Computed values

According to DD-RSH-CAM with spin-orbit coupling, Sr₆N₃ICl₂ (#164) has a calculated Eg^dir − Eg (DD-RSH-CAM) of 0.08 eV.